Simulation summary

cubic ZnS (F-43m) with In on 6.25% of the Zn sites (1.6×10²¹ cm⁻³) (periodic array of neutral dopants, at the undoped r2SCAN lattice, no spin-orbit coupling) was studied in TASK on r²SCAN geometries (remark: not checked against measurements), where its magnetic moment per dopant equals 1 μB, its magnetic moment on In equals 0.21 μB and its magnetic moment on In's neighbors equals 0.36 μB.
AlN (space group P63mc) doped with 3.0×10²¹ cm⁻³ S (6.25% of the N sublattice) (periodic dopants in the neutral charge state, lattice vectors of the r2SCAN-relaxed undoped host, spin-orbit effects omitted) was studied in LAK on r²SCAN geometries (remark: not checked against measurements), where its magnetic moment per dopant equals 1 μB, its magnetic moment on S equals 0.00 μB and its magnetic moment on S's neighbors equals 0.23 μB.
GaAlAs2 (space group P-4m2) in which O replaces 3.12% of the As atoms (6.8×10²⁰ cm⁻³) (ordered alloy, neutral dopants (periodic supercell), pristine r2SCAN lattice, site symmetry Cs, spin-orbit coupling excluded) was studied in LAK on r²SCAN geometries (remark: not checked against measurements; another form is close in energy, and other methods may prefer it), where its magnetic moment per dopant equals 1 μB, its magnetic moment on O equals 0.06 μB and its magnetic moment on O's neighbors equals 0.26 μB.
rutile GeO2 (P42/mnm) doped with Mo on 4.17% of the Ge sites (1.5×10²¹ cm⁻³) (periodic dopants in the neutral charge state, lattice vectors of the r2SCAN-relaxed undoped host, spin-orbit effects omitted) was studied in LAK on r²SCAN geometries (remark: not checked against measurements), where its magnetic moment per dopant equals 2 μB, its magnetic moment on Mo equals 1.69 μB and its magnetic moment on Mo's neighbors equals 0.05 μB.